| Formula | Space group | System | Functional | Remark | Result |
|---|---|---|---|---|---|
| Mg2LaZn4(100) surface | I4/mmm | d_slab = 6.9 Å | HISS+SOC | doubtful: it includes the strain energy of another functional's geometry | surface energy 1.12 J/m² |
| Sc3Cu4Si2(10-10) surface | P-62m | d_slab = 21.9 Å | WC | - | work function 3.12 eV |
| V2Al3 | C2/m | neutral vanadium antisite on the aluminum site (14-fold site), 30-atom host supercell, V-rich regime | HSE | doubtful: it includes the strain energy of another functional's geometry | formation energy 0.31 eV |
| Ti4NbCN4 | I4/mmm | - | GGA-PBEsol | without LO-TO splitting | highest zone-center phonon frequency 676 cm⁻¹ |